{"formula": "Pt3Pa", "sg": "#194", "xc": "DFT (r2SCAN)", "total magnetic moment per atom [μB/atom]": 0.00}
{"formula": "NaNbO4H2", "sg": "#30", "xc": "DFT (r2SCAN)", "total magnetic moment per atom [μB/atom]": 0.00}
{"formula": "Be2K3F7", "sg": "#14", "xc": "r²SCAN+rVV10", "total magnetic moment per atom [μB/atom]": 0.00}
{"formula": "ScMgRhPt", "sg": "F-43m", "xc": "DFT (r2SCAN)", "total magnetic moment per atom [μB/atom]": 0.00}
{"formula": "CsIO2F2", "sg": "#29", "xc": "r²SCAN+rVV10", "total magnetic moment per atom [μB/atom]": 0.00}
{"formula": "Ruddlesden-Popper Ba2PbO4", "sg": "I4/mmm", "xc": "hybrid DFT (HSE06)", "total magnetic moment per atom [μB/atom]": 0.00}
{"formula": "LaKTe2", "sg": "#166", "xc": "DFT (r2SCAN)", "total magnetic moment per atom [μB/atom]": 0.00}
{"formula": "CuSiAsS", "sg": "#160", "xc": "DFT (r2SCAN)", "total magnetic moment per atom [μB/atom]": 0.00}
{"formula": "InPbCl3", "sg": "#161", "xc": "DFT (r2SCAN)", "total magnetic moment per atom [μB/atom]": 0.00}
{"formula": "Cu2YGe2", "sg": "#139", "xc": "r²SCAN+rVV10", "total magnetic moment per atom [μB/atom]": 0.00}
{"formula": "SiB3N3H4", "sg": "#8", "xc": "r²SCAN+rVV10", "total magnetic moment per atom [μB/atom]": 0.00}
{"formula": "CuLiS4", "sg": "#14", "xc": "DFT (r2SCAN)", "total magnetic moment per atom [μB/atom]": 0.00}
{"formula": "CuLaCs2Br6", "sg": "#225", "xc": "DFT (r2SCAN)", "total magnetic moment per atom [μB/atom]": 0.00}
{"formula": "LiSnN", "sg": "R-3m", "xc": "r²SCAN+rVV10", "total magnetic moment per atom [μB/atom]": 0.00}
{"formula": "CdPd2LuSb2", "sg": "#160", "xc": "DFT (r2SCAN)", "total magnetic moment per atom [μB/atom]": 0.00}
{"formula": "PtTeI", "sg": "#131", "xc": "r²SCAN+rVV10", "total magnetic moment per atom [μB/atom]": 0.00}
{"formula": "Ti2Ta", "sg": "P6/mmm", "xc": "DFT-PBEsol", "total magnetic moment per atom [μB/atom]": 0.00}
{"formula": "GaAsH2Br2", "sg": "#20", "xc": "DFT (r2SCAN)", "total magnetic moment per atom [μB/atom]": 0.00}
{"formula": "TaNbO5", "sg": "Cc", "xc": "r²SCAN+D4", "total magnetic moment per atom [μB/atom]": 0.00}
{"formula": "La2B3N3", "sg": "Imm2", "xc": "DFT (r2SCAN)", "total magnetic moment per atom [μB/atom]": 0.00}
{"formula": "tin(II) selenide (SnSe)", "sg": "#31", "xc": "DFT (r2SCAN)", "total magnetic moment per atom [μB/atom]": 0.00}
{"formula": "Zn8Pb5S8", "sg": "#156", "xc": "DFT (r2SCAN)", "total magnetic moment per atom [μB/atom]": 0.00}
{"formula": "LiPd5Bi3", "sg": "P63/mcm", "xc": "r²SCAN+rVV10", "total magnetic moment per atom [μB/atom]": 0.00}
{"formula": "SnHPO3·H2O", "sg": "#1", "xc": "r²SCAN+rVV10", "total magnetic moment per atom [μB/atom]": 0.00}